First-principles data

the aqueous cleavage of the Ge-Si bond of Ge(SiH3)(OH)2-SiH3 (a cluster model of SiGe) by HF with acetic acid, 3 further explicit waters, etchant at 1 mol/L, its parts already together, associative path by r²SCAN-D4/SMD//B3LYP-D4 (remark: this method missed its lab check; ωB97M-V's barriers for Ge and SiGe are far above those from measured etch rates) → Gibbs energy barrier at 25 °C (largest rise from the reactants or any minimum reached first) 131.9 kJ/mol, log10 of the Eyring rate per bond in s⁻¹ (25 °C, 1 mol/L of preassociated etchant) -10.3
the aqueous oxidation of the Si-H bond of Si(AsH2)(SiH3)(OH)-H (a cluster model of silicon with arsenic) by peracetic acid, 3 further explicit waters, etchant at 1 mol/L, one-step oxidation by ωB97M-V/SMD//B3LYP-D4 (remark: this method missed its lab check) → Gibbs energy barrier at 25 °C (largest rise from the reactants or any minimum reached first) 116.1 kJ/mol, log10 of the Eyring rate per bond in s⁻¹ (25 °C, 1 mol/L of etchant) -7.5, log10 of the second-order Eyring rate constant per bond in L mol⁻¹ s⁻¹ (25 °C, dilute limit) -7.5
P–F cleavage of [PH(O)<sub>2</sub>-F]⁻(aq) by OH⁻(aq), 3 extra explicit H2O, [etchant] = 1 M, direct route, no adduct by DLPNO-CCSD(T)/CBS//B3LYP-D4 plus ωB97M-V/SMD solvation (remark: this method missed its lab check; continuum solvation is poor at so high a charge) → Gibbs energy barrier at 25 °C (largest rise from the reactants or any minimum reached first) 90.2 kJ/mol, log10 of the Eyring rate per bond in s⁻¹ (25 °C, 1 mol/L of etchant) -3.0
wet-etch step in which aqueous OH⁻ breaks the Si-O bond of SiH(OSiH<sub>3</sub>)<sub>2</sub>-OSiH<sub>3</sub> (a cluster representing HSQ), 3 additional explicit water molecules, 1 M etchant, associative mechanism by r²SCAN-D4/SMD//B3LYP-D4 (remark: this method missed its lab check) → Gibbs energy barrier at 25 °C (largest rise from the reactants or any minimum reached first) 36.7 kJ/mol, log10 of the Eyring rate per bond in s⁻¹ (25 °C, 1 mol/L of etchant) 6.4
reaction of HCl with GeCl<sub>2</sub>(OH)–OGeH<sub>3</sub> (model compound for GeO<sub>2</sub>) that cleaves the Ge–O linkage in aqueous solution, 3 more waters included explicitly, 1 mol dm⁻³ etchant with its components already associated, proceeds associatively by ωB97M-V/C-PCM//B3LYP-D4 (remark: this method missed its lab check) → Gibbs energy barrier at 25 °C (largest rise from the reactants or any minimum reached first) 34.0 kJ/mol, log10 of the Eyring rate per bond in s⁻¹ (25 °C, 1 mol/L of preassociated etchant) 6.8
the aqueous cleavage of the Si-N bond of Si(NH2)3-NH2 (a cluster model of silicon nitride) by water (helped by F⁻), 3 further explicit waters, etchant at 1 mol/L, an alternative to the lowest path found, associative path by ωB97M-V/C-PCM//B3LYP-D4 (remark: this method missed its lab check; ωB97M-V's Si-N barriers are far below those from measured etch rates) → Gibbs energy barrier at 25 °C (largest rise from the reactants or any minimum reached first) 107.4 kJ/mol
Si–Si bond scission by NH<sub>2</sub>O⁻ in water for the silicon model cluster SiH(SiH<sub>3</sub>)<sub>2</sub>–SiH<sub>3</sub>, 3 additional explicit water molecules, 1 M etchant, associative mechanism by DLPNO-CCSD(T)/CBS//B3LYP-D4 plus ωB97M-V/SMD solvation (remark: this method missed its lab check) → Gibbs energy barrier at 25 °C (largest rise from the reactants or any minimum reached first) 82.0 kJ/mol, log10 of the Eyring rate per bond in s⁻¹ (25 °C, 1 mol/L of etchant) -1.6
silicon–fluorine bond cleavage in Si(OH)<sub>3</sub>-F by H<sub>3</sub>PO<sub>4</sub> under aqueous conditions, 3 additional explicit water molecules, 1 M etchant, associative mechanism by LC-ωPBE-D3(BJ)/SMD//B3LYP-D4 (remark: this method missed its lab check) → Gibbs energy barrier at 25 °C (largest rise from the reactants or any minimum reached first) 67.2 kJ/mol, log10 of the Eyring rate per bond in s⁻¹ (25 °C, 1 mol/L of etchant) 1.0